Calculated properties

Q: What does DFT (r2SCAN) give for a $\mathrm{Hf_{Ti}}$ center in TiV$_7$ in R-3m, No. 166 (1 in 4)?
A: The density of electronic states g(E) within roughly 0.4 eV on either side of the Fermi level is 1.567 states/eV per atom.

Q: What does HSEsol give for a $\mathrm{Ag_{Zn}}$ center (next to 3 Au, 4 Pt and 5 Zn) in Pt$_2$AuZn$_6$ in C2/m, No. 12 (1 in 24)?
A: The density of electronic states g(E) within roughly 0.4 eV on either side of the Fermi level is 0.217 states/eV per atom.

Task: estimate the DFT (r2SCAN) result for the (001) surface of Ba4InO in I41/a (18.0 Å film).
Answer: density of electronic states g(E) within roughly 0.2 eV on either side of the Fermi level 1.009 states/eV per atom

Task: estimate the DFT (r2SCAN) result for a $\mathrm{Mo_{Ta}}$ center in Ta$_2$O$_5$ (tantalum(V) oxide) in Cmmm, No. 65 (12.5% Mo).
Answer: cell parameter a 3.849 Å, length of lattice vector b 12.91 Å and lattice parameter c 3.888 Å

Q: What does MACE-MPA-0+D3(BJ) (machine-learned potential) give for Au$_4$In$_4$Te$_3$Se$_5$ in P1, No. 1?
A: The v$_t$ (polycrystal) is 1.195 km s⁻¹ and the Θ$_D$ (elastic) is 128.5 K.

Experimentally, undoped PbSe (halite, Fm-3m) has a band gap of 0.27 eV.
Task: estimate the r²SCAN+rVV10 result for Ti substituting for Pb in rock-salt PbSe in Fm-3m (1 in 16) (remark: doubtful: the moment doesn't fit the electron count, so bands are partly filled on this k-mesh).
Answer: calculated largest energy gap near the Fermi level 0.681 eV and calculated HOMO-LUMO energy gap ΔE$_{HL}$ 0.000 eV

Q: What does DFT (r2SCAN) give for a $\mathrm{V_{Ni}}^{0}$ center in Pd$_3$NiSi$_4$ in Pm, No. 6 (32-atom cell)?
A: The mean outward relaxation of the nearest neighbours around the defect is -0.054 Å and the largest displacement of a host atom is 0.129 Å.

Task: estimate the LDA (VWN) result for a 2D slab of SiSe$_2$ (silicon diselenide) in P-4m2, No. 115 (3 layers).
Answer: calculated E$_g$^dir 1.057 eV

Q: What does DFT (LDA) give for N substituting for S in Li4SSe in P4/mmm (1 in 4) (remark: doubtful: it includes the strain energy of another functional's geometry)?
A: The ΔE$_{sub}$ is 4.7 eV.

Q: What does r²SCAN+SOC give for the (001) facet of TaNb$_{10}$ in C2/m, No. 12 (14.1 Å film) (remark: doubtful: it includes the strain energy of another functional's geometry)?
A: The surface energy γ is 2.4 J/m².

Q: What does hybrid DFT (HSE06) give for the (010) facet of CuZn$_3$Ga in Cmcm, No. 63 (23.0 Å film)?
A: The density of electronic states g(E) within roughly 0.2 eV on either side of the Fermi level is 0.223 states/eV per atom.

Q: What does DFT (PBEsol) give for the (110) facet of VCo$_2$Ga$_3$ in P4/mmm, No. 123 (5.9 Å film) (remark: doubtful)?
A: The vacuum work function is 4.7 eV.

Q: What does HSE12+SOC give for the (110) facet of MgYPt$_2$ in P4/mmm, No. 123 (9.8 Å film)?
A: The calculated band gap E$_g$ is 0.0 eV.

Q: What does hybrid DFT (HSE06) give for ordered CdS$_{0.5}$Se$_{0.5}$ in I-42d, No. 122?
A: The cell parameter a is 6.016 Å and the lattice parameter c is 12.01 Å.

Q: What does SevenNet-l3i5 (machine-learned potential) give for Cs$_4$HgP$_2$ in R-3m, No. 166 (remark: without LO-TO splitting)?
A: The highest optical phonon frequency at Γ is 321 cm^-1.

Q: What does hybrid DFT (HSE06) give for the (100) facet of Al$_2$S$_3$ (aluminium sulphide) in C2/m, No. 12 (22.3 Å film)?
A: The mean nearest-neighbour distance is 2.273 Å, the slab thickness between the outermost nuclei is 20.28 Å and the smallest interatomic separation is 2.214 Å.